Simulation summary

r²SCAN+rVV10 run on a free-standing (110) film of 8 cation layers cut from tetragonal (P42/nmc) ZrO2, indexed on a 3.6 × 3.6 × 5.2 Å cell, in-plane lattice relaxed, with areas as cut, bare (remark: not checked against measurements) finished: mean cation Bader charge in cation layer 1 (counted from the surface, mean of both faces) = 2.60 e, mean cation Bader charge in cation layer 2 (counted from the surface, mean of both faces) = 2.68 e, mean cation Bader charge in cation layer 3 (counted from the surface, mean of both faces) = 2.69 e, mean cation Bader charge in cation layer 4 (counted from the surface, mean of both faces) = 2.69 e
r²SCAN+rVV10 run on unsupported 4-cation-layer slab model of the rutile (P42/mnm) TiO2 (110) surface, ε_xx = ε_yy = +2%, clean slab (remark: not checked against measurements) finished: mean cation Bader charge in cation layer 1 (counted from the surface, mean of both faces) = 2.31 e, mean cation Bader charge in cation layer 2 (counted from the surface, mean of both faces) = 2.34 e
r²SCAN+rVV10 run on a free-standing (-111) film of 6 cation layers cut from monoclinic (P21/c) HfO2, bare (remark: not checked against measurements) finished: mean cation Bader charge in cation layer 1 (counted from the surface, mean of both faces) = 2.62 e, mean cation Bader charge in cation layer 2 (counted from the surface, mean of both faces) = 2.66 e, mean cation Bader charge in cation layer 3 (counted from the surface, mean of both faces) = 2.66 e
r²SCAN+rVV10 run on isolated slab with 8 metal-atom layers built from bulk ferroelectric Pca21 Hf0.5Zr0.5O2 in the (101) orientation, P ∥ c, alt. Hf/Zr planes, O swapped for 2 F on both sides, 3× per side per 37 Å² (remark: not checked against measurements) finished: mean cation Bader charge in cation layer 1 (counted from the polarization's positive face) = 2.71 e, mean cation Bader charge in cation layer 2 (counted from the polarization's positive face) = 2.70 e, mean cation Bader charge in cation layer 3 (counted from the polarization's positive face) = 2.68 e, mean cation Bader charge in cation layer 4 (counted from the polarization's positive face) = 2.67 e, mean cation Bader charge in cation layer 5 (counted from the polarization's positive face) = 2.67 e, mean cation Bader charge in cation layer 6 (counted from the polarization's positive face) = 2.69 e
r²SCAN+rVV10 run on freestanding (110)-oriented film of rocksalt ZnO (Fm-3m, 5 cation layers thick), without adsorbed species (remark: not checked against measurements) finished: mean cation Bader charge in cation layer 1 (counted from the surface, mean of both faces) = 1.23 e, mean cation Bader charge in cation layer 2 (counted from the surface, mean of both faces) = 1.30 e, mean cation Bader charge in cation layer 3 (counted from the surface, mean of both faces) = 1.33 e